At the HSE06 level, Tl₂ZnGeTe₄ (space group No. 121) shows a calculated band-gap energy of 0.70 eV.